Calculated properties

1. Co in Fm3̄m, substitutional Ti-Ti pair on Co sites, 108-site supercell, 2.70 Å apart on lattice sites 2.48 Å apart, 4 shared host neighbours, parallel moments: r2SCAN change in relaxation volume upon pair formation 0.2 Å³, largest shift in position of any host atom 0.08 Å, Bader charge on Ti 1.27 e, shortest Ti-Co interatomic distance 2.45 Å, distance of the titanium atom from its nominal lattice position 0.11 Å